DFT (PBEsol) gives In2K2Si3GeO12 (space group P1, #1) an electron effective mass of 0.40 m_0.
r2SCAN meta-GGA predicts that AuSr2P (space group Fm-3m, #225) has an electron effective mass of 0.17 m_0.
HSE06 hybrid DFT predicts that In2SSe2 (space group Imm2, #44) has an electron effective mass of 0.19 m_0.
r2SCAN meta-GGA predicts that AgKRbSb (space group Ama2, #40) has an electron effective mass of 0.45 m_0.